{"compound": "SiC", "space_group": "P63mc", "system": "Ge on Si's site at the Si core of the Frank partial of vacancy type, 4H polytype, Burgers vector 1/4[0001], line along ⟨11-20⟩, fault plane (0001), lowest core structure found, one defect per 12.3 Å of line", "method": "r2SCAN", "nearest-neighbor distance of Ge at the dislocation core, charge state 0 [Å]": 2.00, "Loewdin partial charge of the germanium atom at the dislocation core, for overall defect charge 0 [e]": 0.82, "distance from the dislocation core center to the most stable site, q = 0 [Å]": 2.1, "ΔV/V (Voronoi) of its most favorable site in the clean core (q = 0) [%]": 13.7}